DFT results

transition-state theory on rev-vdW-DF2//r²SCAN+rVV10 (no better than guessing on published processes) predicts that the initial uptake of tricarbonyl(trimethylenemethane)ruthenium after the inhibitor ethanol (100 Pa; a layer with a one-molecule gap in each cell wherever it stays) on model Cu native oxide (Cu2O(100), [μ-OH] = 5.6 nm⁻²) vs. a-SiO2 ([OH] = 4.1 nm⁻²) (precursor partial pressure 10 Pa) (remark: this method missed its lab check on sticking probabilities; first steps on ideal surfaces, not a film's selectivity; one patch of a glass that a learned potential made; the limits are for a further step that takes 1 s or no time; the reference surface relaxed to a lower form; the slab has a lower form; this approach missed its lab check on selectivity; uptake on oxidised Cu may be too low) has a lower limit of log10 of the uptake rate on oxidised Cu over that on SiO2 (150 °C) of -22.3, a lower limit of log10 of the uptake rate on oxidised Cu over that on SiO2 (250 °C) of -18.2, a lower limit of log10 of the uptake rate on oxidised Cu over that on SiO2 (350 °C) of -15.2, a upper limit of log10 of the uptake rate on oxidised Cu over that on SiO2 (150 °C) of -16.1, a upper limit of log10 of the uptake rate on oxidised Cu over that on SiO2 (250 °C) of -10.7 and a upper limit of log10 of the uptake rate on oxidised Cu over that on SiO2 (350 °C) of -6.8.